DFT results

| crystal | case | theory | remark | result |
|---|---|---|---|---|
| gaseous RhH2Cl | name: chlorodihydridorhodium | ωB97X-D3(BJ) | a species has a lower, rearranged form | Rh(center)–H(ligand) distance 1.498 Å; Rh–Cl interatomic distance 2.177 Å; Cl–Rh–H angle 94 degrees; angle H-Rh-H 82 degrees |
| the gas-phase ligand exchange Rh(acac)(cod) + Si2H6 → RhH(cod) + CH3C(O)CHC(CH3)OSiH2SiH3 | acac: acetylacetonate, cod: 1,5-cyclooctadiene | ωB97X-D3(BJ) | - | length of the newly formed Rh–H bond in the first product 1.59 Å; Rh–H Mayer bond order in the first product (new bond) 0.89; Hirshfeld charge q(Rh) in the first product 0.26 e; Si-O distance (new bond, second product) 1.70 Å; second-product Mayer bond order for the newly created Si–O bond 1.09; reaction-site Si charge in product 2 (Hirshfeld partitioning) 0.28 e |